Computed values

Q: What does DFT (r2SCAN) give for LaPd4Zn (Cmmm)?
A: The unit-cell edge length a is 5.551 Å, the cell length b is 8.748 Å and the c lattice constant is 4.466 Å.

Q: What does DFT (PBEsol) give for Ni3AgCo2Sn2 (Pm)?
A: The unit-cell edge length a is 4.649 Å, the cell length b is 4.305 Å, the c lattice constant is 5.314 Å, the D_calc is 9.981 g cm⁻³, the mean nearest-neighbor separation is 2.561 Å and the average distance between Co and its 12 nearest neighbours is 2.654 Å.

Task: estimate the DFT (PBEsol) result for InSnBr3 (R-3).
Answer: unit-cell edge length a 7.728 Å, c lattice constant 21.46 Å, D_calc 4.248 g cm⁻³, mean nearest-neighbor separation 2.960 Å and minimum nearest-neighbour distance 2.893 Å

Task: estimate the hybrid DFT (HSE06) result for K3NbO2S2 (Fmm2).
Answer: unit-cell edge length a 9.361 Å, cell length b 10.35 Å, c lattice constant 9.181 Å, D_calc 2.287 g cm⁻³, mean nearest-neighbor separation 2.289 Å and minimum nearest-neighbour distance 1.785 Å